At the PBE0-D3(BJ) level, the gas-phase reaction Ru(CO)4(PMe3) → Ru(CO)4 + PMe3 shows a r(Ru-P), leaving ligand, reactant geometry of 2.353 Å, a sum of Wiberg-Mayer bond orders to the leaving ligand of 0.51, a relaxed force constant of the dissociating bond of 176 N/m, a QTAIM charge of the leaving ligand in the reactant of 0.34 e and a vertical electronic dissociation energy (unrelaxed fragments) of 293 kJ/mol.
According to PBE0-D3(BJ), the gas-phase reaction Ru(PF3)4 → Ru(PF3)3 + PF3 has a r(Ru-P), leaving ligand, reactant geometry of 2.236 Å, a sum of Wiberg-Mayer bond orders to the leaving ligand of 0.72, a relaxed force constant of the dissociating bond of 191 N/m, a QTAIM charge of the leaving ligand in the reactant of 0.03 e and a vertical electronic dissociation energy (unrelaxed fragments) of 217 kJ/mol.